Simulation summary

crystal; system; functional; remark; result
ligand exchange [Au(H2O)2]⁺ + NH3 → [Au(NH3)(H2O)]⁺ + H2O in water; -; LC-ωPBE-D3(BJ)/SMD//B3LYP-D4 with no outer waters; "the same calculation in ωB97M-V/SMD missed its lab check; the method's mean absolute error on like measurements is 8.8 log units"; base-10 logarithm of the binding constant K at 25 °C 16.0
reaction of [Cr(H2O)6]³⁺ with H2PO4⁻ in water to give [Cr(H2PO4)(H2O)5]²⁺ and H2O; ligand, in any protonation state: phosphate; ωB97M-V/C-PCM//B3LYP-D4 with no outer waters; the same calculation in ωB97M-V/SMD missed its lab check; base-10 logarithm of the binding constant K at 25 °C 19.4
reaction of [Zn(H2O)6]²⁺ with C3H2O4²⁻ in water to give [Zn(C3H2O4)(H2O)4] and 2 H2O; ligand, in any protonation state: malonate; PBE0-D3(BJ)/SMD//B3LYP-D4 with no outer waters; "the same calculation in ωB97M-V/SMD missed its lab check; the method's mean absolute error on like measurements is 8.8 log units"; base-10 logarithm of the binding constant K at 25 °C 13.1
reaction of [Cu(H2O)6]²⁺ with SO3²⁻ in water to give [Cu(SO3)(H2O)3] and 3 H2O; ligand, in any protonation state: sulfite; ωB97M-V/SMD//B3LYP-D4 with no outer waters; "this method missed its lab check; the method's mean absolute error on like measurements is 8.1 log units"; "base-10 logarithm of the binding constant K at 25 °C 20.8; standard Gibbs free energy of reaction at 25 °C -118.6 kJ/mol"
displacement of one H2O from [Pt(H2O)4]²⁺(aq) by C3H3N2⁻(aq) to form [Pt(C3H4N2)(OH)(H2O)2]⁺(aq); ligand, in any protonation state: pyrazole; PBE0-D3(BJ)/SMD//B3LYP-D4 with 12 explicit outer waters; "the same calculation in ωB97M-V/SMD missed its lab check; the method's mean absolute error on like measurements is 2.2 log units"; base-10 logarithm of the binding constant K at 25 °C 21.1
[Fe(NH3)5(H2O)]^2+ + NH3 <=> [Fe(NH3)6]^2+ + H2O (aqueous); -; r2SCAN-D4/SMD//B3LYP-D4 with no outer waters; "the same calculation in ωB97M-V/SMD missed its lab check; the method's mean absolute error on like measurements is 8.8 log units"; base-10 logarithm of the binding constant K at 25 °C 1.4
displacement of one H2O from [Co(H2O)6]²⁺(aq) by C2H3O2⁻(aq) to form [Co(C2H3O2)(H2O)5]⁺(aq); ligand, in any protonation state: acetate; PBE0-D3(BJ)/SMD//B3LYP-D4 with 12 explicit outer waters; "the same calculation in ωB97M-V/SMD missed its lab check; the method's mean absolute error on like measurements is 2.2 log units"; base-10 logarithm of the binding constant K at 25 °C 2.9
[MnF2(H2O)4]⁺(aq) + F⁻(aq) ⇌ [MnF3(H2O)3](aq) + H2O; -; ωB97M-V/SMD//B3LYP-D4 with 12 explicit outer waters; "this method missed its lab check; the method's mean absolute error on like measurements is 1.8 log units"; "base-10 logarithm of the binding constant K at 25 °C 2.3; standard Gibbs free energy of reaction at 25 °C -13.2 kJ/mol"
aqueous equilibrium [Cr(H2O)6]³⁺ + C6H5O7³⁻ ⇌ [Cr(C6H5O7)(H2O)3] + 3 H2O; ligand, in any protonation state: citrate; PBE0-D3(BJ)/SMD//B3LYP-D4 with 12 explicit outer waters; "the same calculation in ωB97M-V/SMD missed its lab check; the method's mean absolute error on like measurements is 2.2 log units"; base-10 logarithm of the binding constant K at 25 °C 22.5
the aqueous equilibrium [Bi(H2O)8]³⁺ + C2H4O7P2⁴⁻ ⇌ [Bi(C2H5O7P2)(OH)(H2O)4]⁻ + 3 H2O; ligand, in any protonation state: 1-hydroxyethane-1,1-diphosphonate; ωB97M-V/SMD//B3LYP-D4 with 12 explicit outer waters; "this method missed its lab check; the method's mean absolute error on like measurements is 1.8 log units"; "base-10 logarithm of the binding constant K at 25 °C 22.1; standard Gibbs free energy of reaction at 25 °C -125.9 kJ/mol"
reaction of [Ca(H2O)9]²⁺ with HPO4²⁻ in water to give [Ca(HPO4)(H2O)7] and 2 H2O; ligand, in any protonation state: phosphate; r2SCAN-D4/SMD//B3LYP-D4 with no outer waters; "the same calculation in ωB97M-V/SMD missed its lab check; the method's mean absolute error on like measurements is 8.8 log units"; base-10 logarithm of the binding constant K at 25 °C 13.0
the aqueous equilibrium [Zn(H2O)6]²⁺ + C2H2N3⁻ ⇌ [Zn(C2H2N3)(H2O)5]⁺ + H2O; ligand, in any protonation state: 1,2,4-triazole; ωB97M-V/SMD//B3LYP-D4 with 12 explicit outer waters plus a DLPNO-CCSD(T) correction found without them; "the same calculation in ωB97M-V/SMD missed its lab check; the method's mean absolute error on like measurements is 2.3 log units"; base-10 logarithm of the binding constant K at 25 °C 4.9